Computed values

Calculations on N on O's site next to Si on Hf's site in HfO2 in Pca21 (charge +3, at a 3-fold site of O, C1 symmetry, local vibrational mode: the highest of 2) with r²SCAN (remark: its lab check passed, but had no case like this) yield a wave number within the harmonic approximation of 958 1/cm, a harmonic wavenumber after ¹⁴N → ¹⁵N isotopic substitution at the defect N atom of 938 1/cm and a harmonic LVM frequency ω with ³⁰Si instead of ²⁸Si as the defect Si atom of 956 1/cm. With PBEsol on HSE06 geometries, we obtain for the Ge_Al-Si_Al associate in AlN (charge -1, spin 1/2, about Cs symmetry, nucleus: Al with 4 N at 1.83 to 1.95 Å, 3.24 Å from the atom with the most spin, mean of 2 alike) (remark: this charge is never the stable one) an aluminum-27 nuclear quadrupole coupling eQV_zz/h of 3.46 MHz and a net unpaired spin inside the atomic Voronoi polyhedron of 0.006 electrons. Calculations on Clᵢ in Si₂W in #139 (lowest-energy site, Cl coordinated by 2 W and 6 Si, Cl from HCl with H₂ as by-product) with PBEsol on rescaled r2SCAN geometries (remark: not checked against measurements) yield a dissolution energy neglecting zero-point vibrations of 9.05 eV and an E_sol incl. r2SCAN ZPE of 9.07 eV. With HISS, we obtain for W_Ga point defect close to the interface of amorphous HfO₂ on amorphous InGaZnO₄ (z = 1.4 Å into amorphous InGaZnO₄, with z = 0 at interface 1) (remark: one site in one model; one charge is only metastable; the glass itself may hold the carrier; includes a wider rearrangement of the stack) a +3/+2 trap level above the valence band edge of amorphous InGaZnO₄ of 3.94 eV. Calculations on Cl-doped ZnSe (F-43m, 3.4×10²⁰ cm⁻³, 1.56% of Se sites substituted) (neutral dopants in a periodic supercell, undoped r2SCAN lattice parameters, without SOC) with TASK on r2SCAN geometries (remark: not checked against measurements) yield a Fermi level position with respect to the conduction band edge (E_F − E_c) of 0.746 eV. With HSE06 on r2SCAN geometries, we obtain for an O atom (bonded to 4 Zn; 3.53 Å from the defect) at an O vacancy (charge +2; the missing O was bonded to 4 Zn; nearest metals Zn at 1.9 Å, Zn at 2.2 Å, Zn at 2.5 Å, Zn at 2.5 Å and Zn at 3.3 Å) in indium zinc oxide (amorphous, 1 In per 5 Zn) (remark: such values missed their lab check; a learned potential made the glass) a ¹⁷O C_Q of -2.00 MHz. Calculations on La on Si's site in IrSi in Pnma (rich limits set by the pure elements or spontaneous vacancies, ignoring other compounds) with optB86b-vdW on r2SCAN geometries (remark: not checked against measurements; may not be converged with the cell's size) yield a solution energy of La under Ir-rich conditions, relative to bulk La of 1.40 eV and a solution energy of La under Si-rich conditions, relative to bulk La of 2.70 eV. With r2SCAN on r2SCAN+rVV10 geometries, we obtain for MoS₂ (2H polytype, P63/mmc) containing 7.7×10²⁰ C atoms per cm³ on 2.08% of its S lattice sites (layered crystal in bulk form, neutral dopant superlattice, r2SCAN+rVV10 cell parameters of the undoped host, SOC excluded) (remark: not checked against measurements; one dopant per cell can't show mixed charge states) a free carriers per dopant in the host bands of 0.00. Calculations on O₃Y₂ in #206 (bixbyite structure, uniaxial tension along [100], other stresses relaxed) with r²SCAN (remark: past the first instability in r2SCAN) yield an interatomic distance of the most elongated Y-O neighbor pair at 24.4% strain in tension of 2.907 Å and an interatomic distance of the most elongated Y-O neighbor pair at 25% strain in tension of 2.964 Å. With RPBE//rev-vdW-DF2, we obtain for the reaction Ti(N(CH3)2)2Cl2* → Ti(CH3NCH2)(N(CH3)2)Cl2* + H* on Al-terminated Al3Ti(110) precovered with 17.1 Al per nm² (surface cell area 1.4 nm²) an energy of the activated complex relative to the reactant in the gas phase of 1.74 eV. With HISS, we obtain for near-interface O interstitial in the o-HfO₂(100)/a-SiO₂ stack (depth 0.5 Å in a-SiO₂ from interface 1, q = +1: 1 Hf and 1 O neighbours, q = -2: 1 Hf and 1 Si neighbours) (remark: one site in one model; the same calculation in HSE06 missed its lab check) a Fermi energy, from the orthorhombic HfO₂ VBM, at which charge states +1 and -2 are equally stable of 2.64 eV. Calculations on the formation of Mo(BCl₂O)Cl₄ from MoOCl₃ and BCl₃ via gas-phase addition with transition-state theory with Eckart tunneling on ωB97M-V//ωB97X-D3(BJ) (remark: not checked against measurements; may be far slower at low pressure) yield a log10 of the bimolecular rate constant in cm³/(molecule·s) at 100 °C (high-pressure limit) of -16.3, a log10 of the bimolecular rate constant in cm³/(molecule·s) at 200 °C (high-pressure limit) of -16.2, a log10 of the bimolecular rate constant in cm³/(molecule·s) at 300 °C (high-pressure limit) of -16.0 and a log10 of the bimolecular rate constant in cm³/(molecule·s) at 400 °C (high-pressure limit) of -15.9. With rev-vdW-DF2, we obtain for AlH₂(N(CH₃)₂)/NiAl(100) (Al-terminated) an Al–H bond length in the adsorbate of 1.86 Å. Calculations on a Cl atom (in C2H6AlCl; bonded to Al, and to Si of the surface) of reacted AlMe2Cl (turned into C2H6AlClF (with F from the slab, on Si)) on F–Si(111) (one Si–F bond per top-layer atom) (surface coverage 0.87 nm⁻²) with HSE06 ΔSCF on r2SCAN+rVV10 geometries (remark: its lab check passed, but had no case like this; an idealized termination; other products may be lower) yield a Cl 2p3/2 core ionization energy (relative to the vacuum level of the surface with no adsorbate, calibrated using one experimental peak) of 206.06 eV. Calculations on CHOH adsorbed on Ir(111) precovered with 2.9 CH2CHCH2 per nm² (1.03 nm² cell) with r2SCAN+rVV10//rev-vdW-DF2 (remark: the same calculation in rev-vdW-DF2 missed its lab check on clean surfaces) yield an E_form (ref. CH₄(g), H₂O(g), H₂(g)) of 1.27 eV and a ΔΔE_ads vs. clean surface (positive = weaker binding) of 0.31 eV. With r2SCAN on HSE06 geometries, we obtain for Ga on Hf's site next to Ta on Hf's site in HfZrO4 in Pc (polar orthorhombic phase, Hf and Zr in alternate (001) planes, charge +1, spin 1/2, about C1 symmetry, nucleus: Zr with 7 O at 2.01 to 2.35 Å, 2.35 Å from the atom with the most spin) (remark: a lower, rearranged state exists) a quadrupole interaction constant eQV_zz/h for zirconium-91 of -43.8 MHz and a net unpaired spin inside the atomic Voronoi polyhedron of -0.008 electrons.